compound	space group	method	average electron effective mass [m_e]
lutetium aluminum tin oxide LuAlSnO5	Pbam, No. 55	r²SCAN	0.35
BaIn2W2O8	R-3m	r²SCAN	1.39
Cu2ZrSeS2	Pmma	r²SCAN	0.46
AgAsBr2Hg2	I-42d, No. 122	r²SCAN+rVV10	0.16
magnesium nickel hydride (Mg2NiH4)	P41212, No. 92	r²SCAN, without spin-orbit coupling	0.73
Li2NO2P	Cmc21, No. 36	r²SCAN	0.60
thallium silver sulfide TlAgS	Pnma, No. 62	r²SCAN	0.37
lithium manganese antimonide LiMnSb	F-43m, No. 216	r²SCAN	0.85
SnBrCl	Pnma	r²SCAN+rVV10	0.66
calcium gallium nitride CaGa2N2	P63/mmc, No. 194	HSE06 with spin-orbit coupling where it matters	0.22
cubic K2O3Sn2	-	r²SCAN+rVV10	0.91
Mg2GaTe2I3	P3m1	r²SCAN+rVV10	0.21
AsGe3Na3P2	P3m1, No. 156	r²SCAN	0.28
SnSe	Pmn21	r²SCAN	0.30
lithium hafnium molybdenum nitride Li10Hf2MoN8	P21/m, No. 11	r²SCAN	1.37
bismuth tin sulfide Bi2Sn2S5	P-3m1, No. 164	r²SCAN+rVV10	0.28